Within HSE06, the Mg6Ir2Ag(11-20) surface [P-3m1] (film 6.8 angstroms in thickness) is found to have a work function of 3.95 eV.
Within r2SCAN, the ordered In0.8Al0.2As(100) surface [I-4] (film 4.7 angstroms in thickness) is found to have a surface energy of 1.03 J/m².
Within LDA, Cs2SeF2Cl4 [I4/mmm] is found to have a calculated widest gap near the Fermi level of 2.481 eV and a calculated gap between filled and empty levels of 2.481 eV.
Within HSE06, a neutral Hf-on-Rh antisite (8-fold site) in Hf3Rh4In [R-3m] (32-atom cell, from the pure elements) (remark: doubtful: it includes the strain energy of another functional's geometry) is found to have a formation energy of 3.42 eV.
Within BLYP, a neutral Al interstitial in Ba2ZnAl7 [P-4m2] (40-atom cell, from the pure elements) (remark: doubtful: it includes the strain energy of another functional's geometry) is found to have a formation energy of 1.73 eV.
the Ta8Rh(100) surface [I4/mmm] (film 9.7 angstroms in thickness) was studied in PET-OMat-S (machine-learned potential), where its surface energy equals 2.89 J/m².
Lead incorporated on the thallium sublattice (site 1 of 2) in ScTl2SbTe4 [P2/m] (1-in-8 replacement) was studied in HSE06, where its calculated widest gap near the Fermi level equals 0.283 eV and its calculated gap between filled and empty levels equals 0.000 eV.
Ta2Mo5 [I4/mmm] was studied in SOGGA, where its density of states within about 0.2 eV of the Fermi level equals 0.502 states/eV per atom.
Within HSE06, a neutral missing zirconium atom in ZrBi [P213] (supercell of 32 atoms) is found to have a density of states within about 0.4 eV of the Fermi level of 0.445 states/eV per atom.
Aluminum incorporated on the molybdenum sublattice in MoP2 (molybdenum diphosphide) [Cmc21] (1-in-12 replacement) was studied in r2SCAN, where its lattice constant a equals 3.183 Å, its lattice constant b equals 11.22 Å, its lattice constant c equals 5.000 Å, its mean distance from the doped site to its 7 nearest neighbours equals 2.559 Å and its change in volume per atom equals 0.846 %.
Within PBEsol, a neutral missing strontium atom in Sr2OsH6 [Fm-3m] (supercell of 72 atoms) is found to have a net spin moment of the cell of 2 μB and a largest spin moment on one atom of 0.192 μB.
Within HISS, oxygen incorporated on the carbon sublattice (next to 3 Al and 3 Ti) in Al4Ti3C6 [R-3m] (x_O = 4.17%) is found to have a density of states within about 0.4 eV of the Fermi level of 0.086 states/eV per atom.
An atomically thin sheet of OsTlOCl4 was studied in HSE12s+SOC, where its density of states within about 0.4 eV of the Fermi level equals 0.130 states/eV per atom.
Within SevenNet-l3i5 (machine-learned potential), CuAl2-type iron distannide (remark: not the ground state) is found to have a formation energy of 0.02 eV per atom.
Within HSE06, ordered Cd0.25Hg0.75Se0.25S0.75 [R3m] is found to have a calculated band gap of 0.66 eV.
Ag substituting for Ru in RuO2 [Pa-3] (1 in 8) was studied in HSE06, where its substitution energy equals 4.31 eV.
Within HSE06, Sr substituting for La in MgLaRhGe2 [I-4m2] (1 in 5) is found to have a density of states within about 0.4 eV of the Fermi level of 0.387 states/eV per atom.
A neutral missing indium atom (site 1 of 3) in PdIn6 [P4/mmm] (supercell size: 28 atoms, chemical potential limit: Pd-rich) was studied in r2SCAN, where its formation energy equals -0.06 eV.
Al3GaP3Sb [Amm2] was studied in PBEsol, where its bulk modulus equals 76 GPa.
HfVBi [I4/mmm] was studied in r2SCAN, where its volume equals 21.5 Å³ per atom.
Within PBEsol, germanium incorporated on the aluminum sublattice in CoPt2Al [I4/mmm] (1-in-8 replacement) is found to have a density of states within about 0.4 eV of the Fermi level of 0.717 states/eV per atom, a spin polarisation near the Fermi level of -57.27 %, a net spin moment of the cell of 16.02 μB and a largest spin moment on one atom of 1.689 μB.
The (001) surface of Au2Al [Pnma] (13.3 Å film) was studied in PET-OMat-S (machine-learned potential), where its surface energy equals 0.95 J/m².
A neutral missing scandium atom (3-fold site) in Sc4P3Te [P63/mmc] (vs. pure elements, 48 atoms/cell) was studied in PBEsol (remark: doubtful), where its formation energy equals 4.14 eV.
Within MEAM (force field), MnCo8 [I4/mmm] is found to have a lowest optical phonon at the zone centre (negative if imaginary) of 163.4 cm⁻¹.
Within PBEsol, SrZnO2 (strontium zinc oxide) [P3121] is found to have an electron effective mass of 0.36 electron masses.
The (11-20) surface of V2S3 [R-3c] (5.6 Å film) was studied in r2SCAN (remark: doubtful: a missing or small moment may come from starting with too little spin, or none), where its density of states within about 0.2 eV of the Fermi level equals 0.805 states/eV per atom.
Within PBEsol, lanthanum incorporated on the yttrium sublattice in Y2MnGa8 [Cmmm] (1-in-6 replacement) is found to have a lattice constant a of 5.952 Å, a lattice constant b of 5.963 Å, a lattice constant c of 11.16 Å, a mean distance from the doped site to its 12 nearest neighbours of 3.032 Å and a change in volume per atom of 1.915 %.
Neutral palladium on the silicon site (next to 4 Ni, 4 Pd and 1 Pt) in PtPdNi2Si2 [P4mm] (supercell of 24 atoms) was studied in r2SCAN, where its density of states within about 0.4 eV of the Fermi level equals 0.475 states/eV per atom.
Ge substituting for Al (site 2 of 2) in La12AgAl3 [P4/mmm] (1 in 6) was studied in PBEsol, where its density of states within about 0.4 eV of the Fermi level equals 1.204 states/eV per atom.
Germanium incorporated on the silicon sublattice in Ba2SiSe4 [P21/m] (1-in-4 replacement) was studied in r2SCAN, where its substitution energy equals 0.80 eV.
As measured, undoped InP (sphalerite, F-43m) has a band gap of 1.35 eV (at Γ). Arsenic incorporated on the indium sublattice in InP (indium phosphide) (1-in-16 replacement) was studied in HSE06, where its calculated widest gap near the Fermi level equals 0.943 eV and its calculated gap between filled and empty levels equals 0.943 eV.
Within HSE06, Pb substituting for Ru in B2 RuAl [Pm-3m] (1 in 16) is found to have a density of states within about 0.4 eV of the Fermi level of 0.420 states/eV per atom.